First-principles data

| Compound | Space group | Method | Result |
|---|---|---|---|
| SrPd2SiSb | I4mm | SevenNet-0 (machine-learned potential) | Voigt–Reuss–Hill shear modulus 16.03 GPa; Young's modulus (Voigt–Reuss–Hill average) 45.16 GPa; elastic stiffness constant C11 120.5 GPa; elastic stiffness constant C12 57.86 GPa; elastic stiffness constant C13 71.49 GPa; elastic stiffness constant C33 96.23 GPa |
| zirconium tantalum aluminum carbide (ZrTa₃Al₂C₂) | #156 | PET-OMAD-S (machine-learned potential) | Voigt–Reuss–Hill shear modulus 110.4 GPa; Young's modulus (Voigt–Reuss–Hill average) 270.9 GPa; elastic stiffness constant C11 294.4 GPa; elastic stiffness constant C12 84.25 GPa; elastic stiffness constant C13 107.6 GPa; elastic stiffness constant C33 300.1 GPa |
| Ba2GeSiN4 | I-4 | PET-OMAD-S+D3(BJ) (machine-learned potential) | Voigt–Reuss–Hill shear modulus 54.61 GPa; Young's modulus (Voigt–Reuss–Hill average) 143.3 GPa; elastic stiffness constant C11 250.8 GPa; elastic stiffness constant C12 78.18 GPa; elastic stiffness constant C13 101.4 GPa; elastic stiffness constant C33 131.6 GPa |
| Zr₄N₂SbS | #187 | SevenNet-0 (machine-learned potential) | Voigt–Reuss–Hill shear modulus 53.61 GPa; Young's modulus (Voigt–Reuss–Hill average) 142.8 GPa; elastic stiffness constant C11 201.3 GPa; elastic stiffness constant C12 101.1 GPa; elastic stiffness constant C13 113.9 GPa; elastic stiffness constant C33 219.2 GPa |
| SrPbLaTaO6 | Cm | SevenNet-0 (machine-learned potential) | Voigt–Reuss–Hill shear modulus 35.10 GPa; Young's modulus (Voigt–Reuss–Hill average) 95.07 GPa; Voigt-Reuss-Hill Poisson ratio ν_VRH 0.354; aggregate compressional wave velocity VP 4.548 km/s; shear sound speed (polycrystalline) 2.160 km/s; θD from the mean sound velocity 289.0 K |
| intermetallic MoAu₆Zn | #123 | MACE-MPA-0 (machine-learned potential) | Voigt–Reuss–Hill shear modulus 23.98 GPa; Young's modulus (Voigt–Reuss–Hill average) 67.79 GPa; elastic stiffness constant C11 151.9 GPa; elastic stiffness constant C12 119.0 GPa; elastic stiffness constant C13 121.5 GPa; elastic stiffness constant C33 146.3 GPa |
| francium lanthanum oxide (FrLaO₂) | #194 | PET-MAD-S 1.6 (machine-learned potential) | Voigt–Reuss–Hill shear modulus 30.84 GPa; Young's modulus (Voigt–Reuss–Hill average) 81.36 GPa; elastic stiffness constant C11 148.7 GPa; elastic stiffness constant C12 61.88 GPa; elastic stiffness constant C13 37.28 GPa; elastic stiffness constant C33 115.2 GPa |
| sodium indium aluminum sulfide (Na₂InAlS₄) | #82 | PET-OMAD-S (machine-learned potential) | Voigt–Reuss–Hill shear modulus 7.74 GPa; Young's modulus (Voigt–Reuss–Hill average) 21.39 GPa; elastic stiffness constant C11 66.18 GPa; elastic stiffness constant C12 27.65 GPa; elastic stiffness constant C13 30.94 GPa; elastic stiffness constant C33 25.51 GPa |
| CuAl₂PS₂ | #119 | PET-OMat-S (machine-learned potential) | Voigt–Reuss–Hill shear modulus 37.50 GPa; Young's modulus (Voigt–Reuss–Hill average) 97.44 GPa; elastic stiffness constant C11 145.1 GPa; elastic stiffness constant C12 36.53 GPa; elastic stiffness constant C13 63.64 GPa; elastic stiffness constant C33 110.8 GPa |
| barium scandium oxide (Ba₂ScO₄) | #139 | SevenNet-0 (machine-learned potential) | Voigt–Reuss–Hill shear modulus 36.93 GPa; Young's modulus (Voigt–Reuss–Hill average) 96.91 GPa; elastic stiffness constant C11 151.7 GPa; elastic stiffness constant C12 46.36 GPa; elastic stiffness constant C13 54.99 GPa; elastic stiffness constant C33 157.7 GPa |
| TaTi₃C₂N₂ | #123 | SevenNet-0 (machine-learned potential) | Voigt–Reuss–Hill shear modulus 138.6 GPa; Young's modulus (Voigt–Reuss–Hill average) 355.1 GPa; elastic stiffness constant C11 549.0 GPa; elastic stiffness constant C12 143.1 GPa; elastic stiffness constant C13 134.1 GPa; elastic stiffness constant C33 512.6 GPa |
| K₄AuHCl₂ | #10 | DFT-PBEsol | Voigt–Reuss–Hill shear modulus 8.13 GPa; Young's modulus (Voigt–Reuss–Hill average) 20.71 GPa; Voigt-Reuss-Hill Poisson ratio ν_VRH 0.274; aggregate compressional wave velocity VP 3.005 km/s; shear sound speed (polycrystalline) 1.677 km/s |